We ran vdW-DF3-opt2 on Ag5SbS4 [Cmc21] and found that its formation energy from the elements is -0.1 eV atom⁻¹.